Calculated properties

Calculations on the etch step (*N)3Si(NH2) + HF(g) → (*N)2SiF(NH2) + *NH (HF breaking the Si-N back bond) on a-Si$_{3}$N$_{4}$ with 4.3 NH$_{2}$/nm² and 4.3 NH/nm² (Si site with initial Si-N bond lengths of 1.73, 1.73, 1.79 and 1.79 Å, cleavage of the 1.79 Å bond, 1.16 nm² surface cell) with transition-state theory on RPBE//r2SCAN+rVV10 (remark: r2SCAN+rVV10 missed its lab check on barriers; its edge-sharing tetrahedra may be unusually reactive; one patch of a glass that a learned potential made; one site of one small amorphous model; the surface is metastable, as it has a lower form) yield a log10 of the rate of crossing the barrier in s⁻¹ (from the gas at 1 Torr, per free site, 250 °C) of -2.6, a log10 of the rate of crossing the barrier in s⁻¹ (from the gas at 1 Torr, per free site, 600 °C) of -0.8, a log10 of the rate constant of crossing the barrier in s⁻¹ (from the adsorbed state, 25 °C) of -3.7, a log10 of the rate constant of crossing the barrier in s⁻¹ (from the adsorbed state, 250 °C) of 2.8 and a log10 of the rate constant of crossing the barrier in s⁻¹ (from the adsorbed state, 600 °C) of 6.2.

Calculations on a symmetric Σ5 [001] tilt grain boundary on the (310) plane of CsCl-type NiAl containing Sn in place of Al (1.29 solute atoms/nm²) with r2SCAN (remark: not checked against measurements) yield a segregation energy from the same sort of site in bulk NiAl (negative if bound) (most stable site) of -0.89 eV.

Calculations on the reaction O-H* + MoOCl4 → O-MoOCl3* + HCl on amorphous Ta2O5 with 4.7 OH per nm² (1.27 nm² cell, gas at 10 Pa) with transition-state theory on HSE06-D3(BJ)//r2SCAN+rVV10 (remark: r2SCAN+rVV10 missed its lab check on sticking probabilities; a lower path may exist; a proton moves first, over the path's highest saddle; includes a surface proton's move; one patch of a glass that a learned potential made; other bonds change too; the slab has a lower form) yield a Arrhenius activation energy of the reaction from the adsorbed state (250 °C) of 0.21 eV and a log10 of the rate constant of the reaction from the adsorbed state in s⁻¹ (250 °C) of 10.5.

With DD-RSH-CAM, we obtain for sulfur substituting for oxygen ($\mathrm{S_{O}}$) in A-lanthanum oxide (lattice site of multiplicity 1 and Wyckoff letter a, bonded to 6 La and 6 O, bond lengths averaging 2.94 Å) (remark: this charge state isn't settled) a distance from the S atom to its nearest neighbour, La (charge -1) of 2.85 Å, a displacement of the S atom from the lattice site (charge -1) of 0.01 Å, a distance from the S atom to its nearest neighbour, La (charge -2) of 2.85 Å and a displacement of the S atom from the lattice site (charge -2) of 0.00 Å.

Calculations on a neutral H atom interacting with a neutral Ge atom in vacuum (ΔE = E$_{pair}$ − ΣE_atom, lowest electronic state identified) with scalar-relativistic ωB97M-V (remark: not checked against measurements) yield an interaction energy (0.05 Å apart) of 6268.9 eV, an interaction energy (0.07 Å apart) of 3936.6 eV, an interaction energy (0.1 Å apart) of 2314.6 eV, an interaction energy (0.125 Å apart) of 1621.2 eV, an interaction energy (0.15 Å apart) of 1187.2 eV and an interaction energy (0.2 Å apart) of 685.5 eV.

With RPBE//r2SCAN+rVV10, we obtain for the reaction H2(g) + Cl* → H* + HCl(g) (exchange with a surface group; the two bonds swap partners) at a surface Si atom on Si(001) surface with a 2×1 surface unit cell and Cl termination (2.36 nm² slab cell) (remark: not checked against measurements) an activation barrier (from the adsorbed state) of 2.33 eV, a transition-state energy (relative to the separated reactants) of 2.34 eV and a reverse barrier (from the adsorbed products) of 1.80 eV.

Calculations on the reaction Hf(NMe2)4 → HfC8H24N4(H)* (in which the surface's O-H bond parts, with what it took from the surface in brackets; Hf(NMe2)4 = tetrakis(dimethylamido)hafnium) at a full inhibitor layer of pivalic acid (bound by tBuCOOH + OH* → C5H9O2* + H2O; 3.3 per nm²) on amorphous HfO2 with 6.7 OH per nm² (1.19 nm² cell, gas at 10 Pa) with transition-state theory on rev-vdW-DF2//r2SCAN+rVV10 (remark: not checked against measurements; a product has no bond to the surface, and might desorb; an unconfirmed saddle; one patch of a glass that a learned potential made; the product can fall back, so it assumes a further step that takes 1 s; with estimated vibrations) yield a log10 of the net rate per site in s⁻¹, ignoring competing reactions (150 °C) of -31.1, a log10 of the net rate per site in s⁻¹, ignoring competing reactions (250 °C) of -29.1 and a log10 of the net rate per site in s⁻¹, ignoring competing reactions (350 °C) of -27.8.

With r2SCAN with half a core hole, we obtain for an O atom (of a hydroxyl; neighbours Zn at 1.95 Å (which has 4 O), Zn at 2.07 Å (4 O), In at 2.35 Å (6 O); H at 0.969 Å; 0.97 Å from the defect) at interstitial H (charge +1; as a hydroxyl; nearest metals Zn at 2.4 Å, Zn at 2.5 Å, In at 2.7 Å, Ga at 3.5 Å and In at 3.6 Å) in low-density amorphous InGaZnO$_{4}$ (5.24 g/cm³) (broadened by 1 eV, energy scale aligned to the experimental peak of ZnO) (remark: not checked against measurements; a learned potential made the glass) a peak cross-section of the O K-edge absorption (1st of 3 peaks) of 1.46 Mb, a peak cross-section of the O K-edge absorption (2nd of 3 peaks) of 0.58 Mb and a peak cross-section of the O K-edge absorption (3rd of 3 peaks) of 0.42 Mb.